| compound | space group | functional | formation energy [eV per atom] | experimental value |
|---|---|---|---|---|
| MnAs2 | I212121 | r2SCAN+rVV10 | -0.14 | - |
| HgH2PO4 | P-1 | HSE06+D3 | -1.49 | - |
| Pt<sub>5</sub>CdAs | P4/mmm, #123 | r2SCAN+rVV10 | -0.29 | - |
| AlB2-type TiB<sub>2</sub> | - | PBE | -1.07 | formation enthalpy -292.6 kJ/mol (298 K) |
| TiF4 | I4/mmm | r²SCAN | -3.57 | TiF4 (amorphous): formation enthalpy -1649 kJ/mol |
| ReBO<sub>4</sub> | I4<sub>1</sub>/amd, #141 | r²SCAN | -1.75 | - |
| PtAlO2 | R-3m | HSE06 | -2.10 | - |
| TlBiS2 | P-6m2 | optB86b-vdW | -0.45 | - |
| Zr<sub>2</sub>Se<sub>3</sub>S | Pm, #6 | HSE06+D3 | -1.59 | - |
| orthorhombic GeSe | - | r2SCAN+D4 | -0.22 | formation enthalpy -50.3 kJ/mol (298.15 K) |
| Cs<sub>4</sub>ZrTe<sub>3</sub>Se | Pnma, #62 | r²SCAN | -1.38 | - |
| TeI<sub>2</sub>Br | C2/m, #12 | r2SCAN+D4 | -0.14 | - |
| AuAlSi | F-43m, #216 | r2SCAN+rVV10 | -0.11 | - |
| ScRhPtZn | F-43m | r²SCAN | -0.94 | - |
| NaC<sub>3</sub> | P-3m1, #164 | r²SCAN | 0.01 | - |
| Ba<sub>2</sub>TiSnO<sub>6</sub> | R-3m, #166 | r²SCAN | -2.93 | - |
| TlAlS<sub>2</sub> | I-4m2, #119 | r2SCAN+rVV10 | -0.99 | - |
| InRhCl<sub>6</sub> | P312, #149 | rev-vdW-DF2 | -1.03 | - |
| MgPt<sub>2</sub>ZnSn<sub>2</sub> | I-42d, #122 | r2SCAN+rVV10 | -0.60 | - |
| SrPrTeBr<sub>3</sub> | P4mm, #99 | r2SCAN+rVV10 | -2.10 | - |
| SrPb | Cmcm, #63 | r²SCAN | -0.72 | - |
| NaSrBe<sub>2</sub>Ge<sub>2</sub> | P6<sub>3</sub>/mmc, #194 | r²SCAN | -0.16 | - |
| Lu3Ru2Ge3 | Cmcm | r²SCAN | -0.82 | - |
| BaAgCu<sub>3</sub>Se<sub>3</sub> | Cmcm, #63 | r²SCAN | -0.70 | - |